Computed values

[DFT (LDA)] Ge2N2O(110) (No. 36), 4.9 Å thick film: calculated direct band gap = 2.175 eV
[revPBE] CdPbSSe (R3m): calculated direct band gap = 0.973 eV
[RPBE+D3(BJ)] 2H-SnS2 (P-3m1), sheet, 4 layers: calculated direct band gap = 1.763 eV; vs expt.: bulk SnS2 (CdI2 type, P-3m1): smallest direct gap = 2.88 eV (single crystal, forbidden direct transitions, optical absorption)
[HSE06@PBE] SnO2 (I-4), (100) surface, 10.0 Å film: calculated direct band gap = 3.391 eV; vs expt.: bulk SnO2 (rutile, P42/mnm): band gap = 3.7 eV (0 K)
[GLLB-SC] SnSi5 (P3m1), (11-20) surface, 8.0 Å film, hydrogen-capped: calculated direct band gap = 1.922 eV
[DFT (LDA)] AlBN2 (No. 156): calculated direct band gap = 5.059 eV
[PBEsol+D3(BJ)] Al2CS (R3m), (11-20) surface, 10.4 Å film: calculated direct band gap = 0.899 eV
[HSEsol] NbCoO4 (No. 12): calculated direct band gap = 3.198 eV